Computed values

r²SCAN gives As-for-Si substitution at the Al/Si interface, Al(001) on Si(001) (at a coverage of 1.69 × 10¹⁴ atoms cm⁻²) (remark: the contact is strongly strained; the reference site may not be converged; a lone dopant may differ; an idealized interface; this method failed its lab check) an E_seg (from bulk Si) of -1.39 eV.
r²SCAN predicts that Si→B substitution at the PtSi(110)/Si(111) junction interface (at a coverage of 0.65 × 10¹⁴ atoms cm⁻²) (remark: an idealized interface; this method failed its lab check) has an E_seg (from bulk Si) of -0.76 eV, an impurity segregation energy (interface minus bulk PtSi) of -1.15 eV and a ΔSBH for electrons (doped − undoped) of 0.21 eV.
r²SCAN gives interstitial Cl at the C49-TiSi₂(010)/Si₀.₅Ge₀.₅(001) interface (at a coverage of 0.81 × 10¹⁴ atoms cm⁻²) (remark: an idealized interface; this method failed its lab check) an impurity segregation energy (interface minus bulk Si₀.₅Ge₀.₅) of -2.96 eV and an impurity segregation energy at the interface with respect to the C49-TiSi₂ bulk of -6.97 eV.
HSE predicts that substitutional C on the As site at the In₀.₂₅Ga₀.₇₅As/GaAs(001) interface (at a coverage of 1.56 × 10¹⁴ atoms cm⁻²) has an impurity segregation energy (interface minus bulk GaAs) of -0.09 eV, an impurity segregation energy (interface minus bulk In₀.₂₅Ga₀.₇₅As) of 0.02 eV and a partition energy E_part (in In₀.₂₅Ga₀.₇₅As − in GaAs) of -0.11 eV.
HSE gives Pt in place of Ti at the interface of TiC(111) on 4H-SiC(000-1) (3.05×10¹⁴ per cm²) (remark: a lone dopant may differ; an idealized interface; the same calculation in r2SCAN failed its lab check on Si and Ge) an impurity segregation energy (interface minus bulk TiC) of -0.67 eV and a ΔSBH for electrons (doped − undoped) of 1.15 eV.
HSE gives the Ge-on-Al or Ge-on-Ga substitutional defect at the interface of Al₀.₂₅Ga₀.₇₅As on (001) GaAs (at a coverage of 1.56 × 10¹⁴ atoms cm⁻²) an impurity segregation energy (interface minus bulk GaAs) of -0.02 eV, an impurity segregation energy (interface minus bulk Al₀.₂₅Ga₀.₇₅As) of -0.01 eV and a partition energy E_part (in Al₀.₂₅Ga₀.₇₅As − in GaAs) of -0.02 eV.
r²SCAN gives Mg replacing Ge or Si at the interface between Si₀.₇₅Ge₀.₂₅ and the Si(110) substrate (at a coverage of 1.19 × 10¹⁴ atoms cm⁻²) (remark: another sort of site lies lower; the alloy is an ordered stand-in) an E_seg (from bulk Si) of -0.20 eV, an impurity segregation energy (interface minus bulk Si₀.₇₅Ge₀.₂₅) of 0.04 eV and a partition energy in Si₀.₇₅Ge₀.₂₅ relative to Si of -0.24 eV.
r²SCAN predicts that Ni in place of Ti at the interface of C54-TiSi2(010) on Si(001) (1.35×10¹⁴ per cm²) (remark: another sort of site lies lower; the contact is strongly strained; an idealized interface; this method failed its lab check) has an E_seg (bulk C54-TiSi₂ → interface) of -1.31 eV.
HSE predicts that Se impurity on a mixed (Ge,Si) site at the interface between CoSi₂(001) and Si₀.₅Ge₀.₅(001) (at a coverage of 1.62 × 10¹⁴ atoms cm⁻²) (remark: the contact is strongly strained; a lone dopant may differ; an idealized interface; the same calculation in r2SCAN failed its lab check) has an impurity segregation energy (interface minus bulk Si₀.₅Ge₀.₅) of -1.49 eV, an impurity segregation energy (interface minus bulk CoSi₂) of -0.82 eV and a partition energy E_part (in CoSi₂ − in Si₀.₅Ge₀.₅) of -0.67 eV.
r²SCAN predicts that Si→Al substitution at the Er₃Si₅(0001)/Si(111) junction interface (at a coverage of 0.65 × 10¹⁴ atoms cm⁻²) (remark: the reference site may not be converged; an idealized interface; this method failed its lab check) has an E_seg (from bulk Si) of -0.84 eV and an impurity segregation energy (interface minus bulk Er₃Si₅) of 0.03 eV.
r²SCAN predicts that In in place of Si at the interface of Ti5Si3(0001) on Si(111) (1.95×10¹⁴ per cm²) (remark: another sort of site lies lower; the contact is strongly strained; an idealized interface; this method failed its lab check) has an E_seg (from bulk Si) of -1.58 eV, an impurity segregation energy (interface minus bulk Ti₅Si₃) of -1.84 eV and a partition energy in Ti₅Si₃ relative to Si of 0.26 eV.
r²SCAN gives Cl as an interstitial at the interface of TiSi(101) on Si(001) (1.69×10¹⁴ per cm²) (remark: another sort of site lies lower; a lone dopant may differ; an idealized interface; this method failed its lab check) an impurity segregation energy (interface minus bulk TiSi) of -2.34 eV and a partition energy in TiSi relative to Si of 0.99 eV.
HSE predicts that interstitial Fe at the SiO₂/Si(001) interface, model with a dimer (at a coverage of 1.69 × 10¹⁴ atoms cm⁻²) (remark: this method puts another site lower; an idealized interface; this method failed its lab check) has an E_seg (from bulk Si) of 0.23 eV and an upward shift of the SiO₂ band edges relative to silicon caused by the dopant of -0.09 eV.
HSE gives Se_Si at the TiN(001)/Si(001) interface (at a coverage of 1.35 × 10¹⁴ atoms cm⁻²) (remark: a lone dopant may differ; an idealized interface; the same calculation in r2SCAN failed its lab check) an E_seg (from bulk Si) of -3.16 eV.
HSE predicts that Sb_Si at the NiSi(001)/Si(001) interface (at a coverage of 1.12 × 10¹⁴ atoms cm⁻²) (remark: the contact is strongly strained; the reference site may not be converged; a lone dopant may differ; an idealized interface; the same calculation in r2SCAN failed its lab check) has an E_seg (from bulk Si) of -1.29 eV, an impurity segregation energy (interface minus bulk NiSi) of -1.60 eV and a partition energy in NiSi relative to Si of 0.31 eV.
HSE gives SiO₂/Si(110):Al_Si, interface site, graded model (at a coverage of 1.59 × 10¹⁴ atoms cm⁻²) (remark: a nearly equal site gives another shift; an idealized interface; this method failed its lab check) an E_seg (from bulk Si) of -0.83 eV.